Q: What does r²SCAN give for tetragonal Ga2 Mg1 N4 Si1 [I-42m, No. 121]?
A: The LTC in the direction of easiest heat flow at 300 K from the phonon Boltzmann equation at the r2SCAN level is 88.95 W/m·K.

Q: What does r²SCAN give for orthorhombic B1 La1 S3 [Pna2_1, No. 33]?
A: The LTC in the direction of easiest heat flow at 300 K from the phonon Boltzmann equation at the r2SCAN level is 2.15 W/m·K.

Task: estimate the r²SCAN result for calcium metagermanate wollastonite [P-1, No. 2].
Answer: LTC in the direction of easiest heat flow at 300 K from the phonon Boltzmann equation at the r2SCAN level 3.07 W/m·K

Q: What does r²SCAN give for orthorhombic Be1 O2 Zn1 [Pna2_1, No. 33]?
A: The LTC in the direction of easiest heat flow at 300 K from the phonon Boltzmann equation at the r2SCAN level is 24.92 W/m·K.